{"formula": "Cd₂HfTiO₆", "sg": "R3", "case": "+3% uniaxial strain along [0001], other dimensions held", "xc": "N12", "remark": "doubtful", "harmonic average of the effective mass of holes over crystal directions [m_e]": 1.817}
{"formula": "Y2ScInN4", "sg": "Pmmm", "case": "on the lattice of Y2ScGaN4", "xc": "PBEsol", "harmonic average of the effective mass of holes over crystal directions [m_e]": 0.344}
{"formula": "CsCdBiBr₆", "sg": "P312", "xc": "LDA", "harmonic average of the effective mass of holes over crystal directions [m_e]": 2.989}
{"formula": "Al₄GaNP₄", "sg": "Imm2", "xc": "LDA", "harmonic average of the effective mass of holes over crystal directions [m_e]": 0.423}
{"formula": "ThRhAs", "sg": "F4̄3m", "case": "on the lattice of ThRhSb", "xc": "TASK", "harmonic average of the effective mass of holes over crystal directions [m_e]": 0.166}
{"formula": "Ga₃BP₄", "sg": "I4̄2m", "case": "at 3 GPa", "xc": "GLLB-SC", "harmonic average of the effective mass of holes over crystal directions [m_e]": 0.280}
{"formula": "C₁₂H₁₄N₄O₆Cd", "sg": "P1̄", "xc": "r2SCAN", "remark": "doubtful", "harmonic average of the effective mass of holes over crystal directions [m_e]": 2.833}
{"formula": "Mg₄SnO₅", "sg": "I4", "xc": "vdW-DF-cx", "harmonic average of the effective mass of holes over crystal directions [m_e]": 1.103}